Computed values

PBEsol on HSE06+D3(BJ) geometries gives an S vacancy (charge -2; spin moment 2 μB; 1.6 Å into the monolayer MoS2 from the interface; nearest its centre are Mo at 2.4 Å, Mo at 2.5 Å and Mo at 2.5 Å) in a stack of amorphous Al2O3 on monolayer MoS2 (remark: atoms' shifts narrowly missed their lab check; one small model of the interface) an initial-state contribution to the defect-induced S 2p binding-energy shift ΔEB, averaged over 2 atoms at a distance of 4.5 Å from the defect center of -0.86 eV.